non-crystalline InGaZnO4 formed by cooling at 270 kelvin per picosecond, Ga atom (neighbours O at 1.78, 1.89, 2.00 and 2.02 Å; nearest metal Ga at 2.83 Å; 1.67 Å from the defect) at an O vacancy (charge +1; the missing O was bonded to 1 In and 2 Ga; nearest metals Ga at 1.5 Å, Ga at 1.7 Å, In at 2.4 Å, In at 3.4 Å and In at 3.7 Å) by LAK on r2SCAN geometries (remark: a learned potential made the glass; this form is never the stable one in HSE06) → local s spin magnetization inside the PAW sphere 0.038 electrons, p-projected spin density integrated over the atomic PAW sphere 0.050 electrons, d spin density integrated over the atom's PAW sphere 0.013 electrons